crystal & system & method & remark & passivation reaction energy (negative if exothermic) exchanging atoms with N2 molecules and Ge (Fermi level at mid-gap of Ge) [eV] \\
\hline
undercoordinated Ge site (one dangling bond, three bonds to Ge) occupied by N instead of Ge near the interface between a film of Al$_2$O$_3$ and its Ge(001) substrate & 0.3 Å deep in Ge, interface 1, top Al$_2$O$_3$/Ge(001) interface & HISS & one site in one model; includes a wider rearrangement of the stack; not checked against measurements & 2.21 \\